First-principles data

| formula | space group | system | functional | result |
|---|---|---|---|---|
| ScGe₂SbSe₅ | P3m1 | 2D sheet, 1L nanosheet | rev-vdW-DF2 | nearest-neighbor distance averaged over all atoms 2.759 angstrom; distance between the outermost atomic planes 13.13 angstrom; lattice parameter along the a axis 3.965 angstrom |
| PdNiSi₂ (palladium nickel silicide) | P2₁ | (001) slab, 13.9 Å slab | DFT-PBEsol | nearest-neighbor distance averaged over all atoms 2.394 angstrom; slab thickness between the outermost nuclei 12.17 angstrom; minimum atomic pair distance r_min 2.344 angstrom |
| ordered Ga₀.₂Al₀.₈Sb(11-20) surface | R3m | 6.5 Å slab | DFT-PBEsol | nearest-neighbor distance averaged over all atoms 2.663 angstrom; slab thickness between the outermost nuclei 4.899 angstrom; minimum atomic pair distance r_min 2.639 angstrom |
| ordered Sb₂Se₀.₅Te₂.₅(010) surface | Cm | 6.3 Å slab | DFT-PBE | nearest-neighbor distance averaged over all atoms 2.806 angstrom; slab thickness between the outermost nuclei 6.878 angstrom; minimum atomic pair distance r_min 2.585 angstrom |
| Ti₂VN₃ (titanium vanadium nitride) | I4/mmm | (001) slab, 18.8 Å slab | DFT-r2SCAN | nearest-neighbor distance averaged over all atoms 2.046 angstrom; slab thickness between the outermost nuclei 16.96 angstrom; minimum atomic pair distance r_min 1.940 angstrom |
| beta-NaFeO2-type ZnGeN₂(010) surface | - | 9.7 Å slab | DFT-PBE | nearest-neighbor distance averaged over all atoms 1.880 angstrom; slab thickness between the outermost nuclei 8.480 angstrom; minimum atomic pair distance r_min 1.774 angstrom |
| CdMgCl4 | - | sheet | DFT-PBE | nearest-neighbor distance averaged over all atoms 2.565 angstrom; distance between the outermost atomic planes 2.964 angstrom; lattice parameter along the a axis 3.773 angstrom; lattice constant b 13.14 angstrom; average distance from Mg to its 6 nearest neighbors 2.540 angstrom |
| CoWP (cobalt tungsten phosphide) | Pnma | (001) slab, 13.4 Å slab | DFT-r2SCAN | nearest-neighbor distance averaged over all atoms 2.237 angstrom; slab thickness between the outermost nuclei 12.15 angstrom; minimum atomic pair distance r_min 2.142 angstrom |
| ordered Sn₀.₅Ge₀.₅Se | Pmc2₁ | 2D sheet, number of layers: 2 | rev-vdW-DF2 | nearest-neighbor distance averaged over all atoms 2.631 angstrom; distance between the outermost atomic planes 8.449 angstrom; average spacing between neighboring layers 5.638 angstrom |
| Tl2PbSnTe4 | C2/m | (100) surface, 22.2 Å film | DFT-PBEsol | nearest-neighbor distance averaged over all atoms 3.080 angstrom; slab thickness between the outermost nuclei 21.44 angstrom; minimum atomic pair distance r_min 3.019 angstrom |
| AuCrO₂ (gold chromium oxide) | R-3m | (11-20) slab, 4.6 Å slab | DFT-PBE | nearest-neighbor distance averaged over all atoms 1.969 angstrom; slab thickness between the outermost nuclei 2.951 angstrom; minimum atomic pair distance r_min 1.908 angstrom |
| MoPtNi intermetallic | Imm2 | (100) slab, 6.7 Å slab | DFT-PBEsol | nearest-neighbor distance averaged over all atoms 2.530 angstrom; slab thickness between the outermost nuclei 5.246 angstrom; minimum atomic pair distance r_min 2.482 angstrom |
| Ta4V | Fmmm | (010) surface, 4.6 Å film | DFT-PBEsol | nearest-neighbor distance averaged over all atoms 2.647 angstrom; slab thickness between the outermost nuclei 2.181 angstrom; minimum atomic pair distance r_min 2.401 angstrom |
| Mg3Sn | - | (0001) film, about 10 Å thick, with Ag for the outermost Mg | DFT-PBEsol | nearest-neighbor distance averaged over all atoms 2.873 angstrom; distance between the outermost atomic planes 7.510 angstrom; nearest-neighbour distance from a substitution site to the rest of the slab 2.830 angstrom |
| B2 LiAg(110) surface | - | 4.4 Å slab | DFT-PBEsol | nearest-neighbor distance averaged over all atoms 2.735 angstrom; slab thickness between the outermost nuclei 2.834 angstrom; minimum atomic pair distance r_min 2.735 angstrom |
| ScNbSe₄ (scandium niobium selenide) | P2/m | 2D sheet, 1L nanosheet | PBE+D3(BJ) | nearest-neighbor distance averaged over all atoms 2.600 angstrom; distance between the outermost atomic planes 3.212 angstrom; lattice parameter along the a axis 3.554 angstrom; lattice constant b 6.332 angstrom |
| Zr₂GaSb (zirconium gallium antimonide) | Amm2 | (010) slab, 7.7 Å slab | DFT-PBEsol | nearest-neighbor distance averaged over all atoms 2.778 angstrom; slab thickness between the outermost nuclei 6.618 angstrom; minimum atomic pair distance r_min 2.726 angstrom |
| zinc-blende TiC(110) surface | - | 8.3 Å slab | DFT-PBEsol | nearest-neighbor distance averaged over all atoms 1.982 angstrom; slab thickness between the outermost nuclei 6.511 angstrom; minimum atomic pair distance r_min 1.963 angstrom |
| GaN (gallium nitride) | - | (10-10)-oriented slab, thickness ≈ 14 Å, B substituted for the outermost Ga | DFT-PBEsol | nearest-neighbor distance averaged over all atoms 1.811 angstrom; distance between the outermost atomic planes 11.22 angstrom; nearest-neighbour distance from a substitution site to the rest of the slab 1.387 angstrom |
| hcp Hf(11-20) surface | - | 9.6 Å slab | DFT-PBE | nearest-neighbor distance averaged over all atoms 3.027 angstrom; slab thickness between the outermost nuclei 7.717 angstrom; minimum atomic pair distance r_min 3.010 angstrom |
| Ge₄S₂SeTe | Pm | 2D sheet, 1L nanosheet | rev-vdW-DF2 | nearest-neighbor distance averaged over all atoms 2.517 angstrom; distance between the outermost atomic planes 8.474 angstrom; lattice parameter along the a axis 3.929 angstrom; lattice constant b 4.236 angstrom |
| KNi2Se2 | I4/mmm | (101) surface, 11.1 Å film | DFT-r2SCAN | nearest-neighbor distance averaged over all atoms 2.493 angstrom; slab thickness between the outermost nuclei 10.38 angstrom; minimum atomic pair distance r_min 2.236 angstrom |
| MnTe₂ (manganese telluride) | Fd-3m | (001) slab, 10.9 Å slab | DFT-PBE | nearest-neighbor distance averaged over all atoms 2.652 angstrom; slab thickness between the outermost nuclei 8.337 angstrom; minimum atomic pair distance r_min 2.607 angstrom |
| beta-WP₂(010) surface | - | 22.3 Å slab | DFT-PBEsol | nearest-neighbor distance averaged over all atoms 2.270 angstrom; slab thickness between the outermost nuclei 21.29 angstrom; minimum atomic pair distance r_min 2.146 angstrom |
| RuNiAl₂ intermetallic | P4/mmm | (110) slab, 8.5 Å slab | DFT-PBE | nearest-neighbor distance averaged over all atoms 2.506 angstrom; slab thickness between the outermost nuclei 6.378 angstrom; minimum atomic pair distance r_min 2.447 angstrom |
| IrCu₃Al₅ intermetallic | Imm2 | (010) slab, 6.5 Å slab | DFT-PBEsol | nearest-neighbor distance averaged over all atoms 2.522 angstrom; slab thickness between the outermost nuclei 4.671 angstrom; minimum atomic pair distance r_min 2.514 angstrom |
| Zr₃Te₂S(10-10) surface | R32 | 5.5 Å slab | DFT-PBE | nearest-neighbor distance averaged over all atoms 2.697 angstrom; slab thickness between the outermost nuclei 4.760 angstrom; minimum atomic pair distance r_min 2.522 angstrom |
| CaB₆ (calcium boride) | Pm-3m | (110) slab, 5.8 Å slab | DFT-r2SCAN | nearest-neighbor distance averaged over all atoms 1.838 angstrom; slab thickness between the outermost nuclei 4.627 angstrom; minimum atomic pair distance r_min 1.634 angstrom |
| ordered Mg₀.₅Cd₀.₅Se(10-10) surface | P6₃mc | 3.7 Å slab | DFT-PBE | nearest-neighbor distance averaged over all atoms 2.538 angstrom; slab thickness between the outermost nuclei 2.748 angstrom; minimum atomic pair distance r_min 2.519 angstrom |
| Nb₂CS₂ | R-3m | 2D sheet, 1L nanosheet | PBE+D3(BJ) | nearest-neighbor distance averaged over all atoms 2.329 angstrom; distance between the outermost atomic planes 5.660 angstrom; lattice parameter along the a axis 3.248 angstrom |
| HfTaSi (hafnium tantalum silicide) | Pnma | (010) slab, 3.6 Å slab | DFT-PBEsol | nearest-neighbor distance averaged over all atoms 2.584 angstrom; slab thickness between the outermost nuclei 1.841 angstrom; minimum atomic pair distance r_min 2.557 angstrom |
| Ti₂NbCN₂(001) surface | Immm | 9.1 Å slab | DFT-PBEsol | nearest-neighbor distance averaged over all atoms 2.084 angstrom; slab thickness between the outermost nuclei 7.561 angstrom; minimum atomic pair distance r_min 2.022 angstrom |